Calculated properties

Formula	Space group	Functional	net spin moment [μB per atom]
rhombohedral Al3Fe3S4O4	R3m	DFT-PBE	0.74